First-principles data

- BaSrMgAsP (Cmc21): r2SCAN+rVV10 energy above hull 46 meV/atom, cohesive energy 3.75 eV/atom, density 4.03 g/cm³
- Li₄RaB₂N₄ (#15): DFT (r2SCAN) mean electron mass 0.53 m_e
- Ca3LaTl4 (R-3m): DFT (r2SCAN) calculated band gap with spin-orbit coupling 0.00 eV
- KMoCl₆ (#8): r2SCAN+U+rVV10 energy above hull 30 meV/atom, density 2.57 g/cm³
- NpSiH (#63): DFT (r2SCAN) magnetisation 1.00 T, spin polarisation at Fermi level 36 %
- NiVTe₂ (#64): r2SCAN+rVV10 volume 22 Å³/atom
- C₁₅H₅BBr₂Cl₄F₂N₂O (#2): r2SCAN+rVV10 energy above hull 270 meV/atom, cohesive energy 5.17 eV/atom, density 2.18 g/cm³
- AgHfF₅ (#71): DFT (r2SCAN) gap slope with pressure -52.7 meV/GPa, calculated gap slope with log volume 2.08 eV, calculated least direct gap slope with log volume 1.58 eV, hydrostatic bulk modulus 39.4 GPa